First-principles data

RPBE//rev-vdW-DF2 predicts that the reaction 3 MoO2Cl2(g) + 2 (CH3)2NNH2(g) → Mo(s) + 2 MoOCl3(g) + 4 CO(g) + 8 H2(g) + 2 N2(g) (remark: this method missed its lab check, putting depositions too far uphill) has a reaction energy without zero-point or thermal corrections of 7.21 eV, a free energy of reaction, ΔGr, at 200 °C and a partial pressure of 1 bar for each gas of -2.00 eV, a free energy of reaction, ΔGr, at 300 °C and a partial pressure of 1 bar for each gas of -3.52 eV and a free energy of reaction, ΔGr, at 400 °C and a partial pressure of 1 bar for each gas of -5.07 eV.